monoclinic hafnia (space group P2$_1$/c), In-vacancy pair (In$_{Hf}$–V$_{O}$), charge state +1, at the O site coordinated by 3 Hf at 2.04–2.14 Å / r²SCAN (remark: such values missed their lab check) / initial-state O 1s binding-energy shift from the perfect crystal (one atom 2.1 Å from the defect's centre): 0.47 eV / initial-state O 1s binding-energy shift from the perfect crystal (one atom 2.2 Å from the defect's centre): 0.09 eV / initial-state O 1s binding-energy shift from the perfect crystal (one atom 2.3 Å from the defect's centre): 0.23 eV / initial-state O 1s binding-energy shift from the perfect crystal (one atom 2.4 Å from the defect's centre): 0.11 eV / initial-state O 1s binding-energy shift from the perfect crystal (one atom 2.9 Å from the defect's centre): 0.46 eV / initial-state O 1s binding-energy shift from the perfect crystal (one atom 3.1 Å from the defect's centre, the 3rd highest in value of 3 sorts there): 0.01 eV
CaGaN (space group P4/nmm), r2SCAN-relaxed structure / r²SCAN + Boltzmann transport with a constant mean free path (remark: this method missed its lab check; so anisotropic that a polycrystal's value can lie far from the mean) / apparent carrier density from the size of the mean Hall coefficient at 295 K: 1.01 ×10²² cm⁻³ / Hall mobility at 295 K per nm of mean free path: 2.45 cm²/(V s)
clean NiO(100), etch step *OH + *OH → *O + H2O(g) (H2O forming from OH and a neighbouring OH; once the site has reacted with 2 HCl), periodic surface cell, 1.38 nm² in area / r²SCAN+rVV10 (remark: not checked against measurements; no Hubbard U) / desorption energy of the gaseous product: 0.04 eV
bare Ru(0001), reaction Zr(NMe2)4 → Zr(NMe2)3* + NMe2* (Zr(NMe2)4 = tetrakis(dimethylamido)zirconium), 1.01 nm² cell, gas at 10 Pa / transition-state theory on optB88-vdW//r²SCAN+rVV10 (remark: r2SCAN+rVV10 missed its lab check on sticking probabilities; crowded by its periodic images; with estimated vibrations) / log10 of the rate constant of the reaction from the adsorbed state in s⁻¹ (250 °C): 7.7
amorphous In-Ga mixed oxide with a molar In-to-Ga ratio of 1:1, H atom (neighbours Ga at 1.92 Å (which has 4 O); nearest O at 2.11 and 2.18 Å) with the most spin in its sphere at interstitial H (charge 0; as H on metal; nearest metals Ga at 1.9 Å, Ga at 2.5 Å, In at 2.7 Å, Ga at 2.7 Å and In at 2.7 Å) / LAK on r²SCAN geometries (remark: a learned potential made the glass; this form is never the stable one in HSE06) / isotropic ¹H hyperfine coupling: 1149 MHz / principal ¹H hyperfine value (smallest in size): 1144 MHz / principal ¹H hyperfine value (middle in size): 1149 MHz / principal ¹H hyperfine value (largest in size): 1155 MHz
regular network O atom close to the interface of amorphous HfO$_2$ on amorphous In$_2$O$_3$, 6.5 Å into the amorphous In2O3 from interface 2, total charge +1, reaction: O-H → H on another O, sought towards the channel's middle / r²SCAN + harmonic transition-state theory (remark: one path at one site in one model; may include a change elsewhere in the stack; a doubtful saddle; no saddle lies above both ends; only H's modes are counted; no tunnelling; not checked against measurements) / kinetic isotope effect on the reverse rate, hydrogen over deuterium (at 125 °C): 0.9 / kinetic isotope effect on the reverse rate, hydrogen over deuterium (at 400 °C): 0.9
gaseous TiCl4⁺, doublet, cation of: titanium tetrachloride / ωB97X-D3(BJ) / Hirshfeld charge on the Ti atom: 0.57 e / least positive Hirshfeld charge on one Cl atom: 0.05 e / most positive Hirshfeld charge on one Cl atom: 0.17 e / Hirshfeld spin population on the Ti atom: -0.03 / lowest Hirshfeld spin population on one Cl atom: 0.01 / highest Hirshfeld spin population on one Cl atom: 0.51
uncovered amorphous Al$_2$O$_3$ surface, reaction Al* + 3 Hhfac(g) → Al vacancy holding 3 H + Al(hfac)3(g) at a top Al atom (originally bonded to 3 O), periodic surface cell, 1.11 nm² in area / rev-vdW-DF2//r²SCAN+rVV10 (remark: r2SCAN+rVV10 missed its lab check on which materials etch; one patch of a glass that a learned potential made) / overall reaction energy per atom removed: -3.82 eV
Gd-doped layered hexagonal GaN (8.33% of cation sites, layers held flat), epitaxially strained to the (0001) plane of the wurtzite phase at -3% biaxial strain, single Ga$_{44}$Gd$_4$N$_{48}$ SQS / r²SCAN+rVV10 (remark: the same calculation in HSE06 missed its lab check; 4f levels left out) / calculated band gap (counting any defect levels): 1.6 eV
Pt single atom on pristine 1H-phase NbS$_2$ monolayer, free-standing / r²SCAN+rVV10 on rev-vdW-DF2 geometries (remark: this method missed its lab check; noisy, as this method makes the sheet falsely magnetic) / binding energy (at its deepest site, against the free atom, positive if bound): 4.08 eV / energy relative to the free atom (at the transition state for passing through): -1.56 eV
wurtzite ZnO (space group P63mc), Pd on Zn's site, net spin 3 μB at charge +1 and 2 μB at charge 0 / HISS (remark: from an extrapolated curve; such barriers missed their lab check, and real ones can be far lower) / classical capture barrier from the configuration-coordinate curves (electron capture at charge +1): 0.39 eV
gaseous AsH2(CF3)⁻, doublet, anion of: (trifluoromethyl)arsine / ωB97X-D3(BJ) (remark: the ion is at best metastable) / Hirshfeld charge on the As atom: -0.30 e / Hirshfeld charge on each H atom: -0.06 e / Hirshfeld charge on the trifluoromethyl ligand: -0.57 e / Hirshfeld spin population on the As atom: 0.63 / Hirshfeld spin population on each H atom: 0.02 / Hirshfeld spin population on the trifluoromethyl ligand: 0.33
the aqueous equilibrium [CrO2Cl(OH)] ⇌ [CrO3Cl]⁻ + H⁺ / PBE0-D3(BJ)/SMD//B3LYP-D4 with no outer waters and a literature proton hydration energy (remark: the same calculation in ωB97M-V/SMD missed its lab check; the method's mean absolute error on like measurements is 4.1 log units) / pKa at 25 °C: -7.5
hexagonal boron nitride, As interstitial / HSE06 (remark: a lower state may be missing; a charge may not be stable; a further charge may be stable; this method missed its lab check) / highest stable charge: 3 e
CH$_2$CH(CH$_2$)O(a) → CH$_2$CH(CH)O(a) + H(a) on the Mo(321) facet / rev-vdW-DF2 (remark: this method missed its lab check) / activation barrier from the adsorbed reactant: 0.84 eV
zinc-blende Si$_{0.5}$Ge$_{0.5}$ (space group F$\bar{4}$3m), C-vacancy pair (C$_{Si}$–V$_{Si}$), an ordered alloy, charge -1, spin 1/2, about Cs symmetry, nucleus: Ge with 3 Si at 2.42 to 2.45 Å, 3.38 Å from the atom with the most spin / HSE06 (remark: the ground state is unsure; may be spin-contaminated) / net spin on the atom (in its Voronoi cell): 0.130 electrons / net s spin on the atom (in its PAW sphere): 0.039 electrons / net p spin on the atom (in its PAW sphere): 0.043 electrons / net d spin on the atom (in its PAW sphere): 0.002 electrons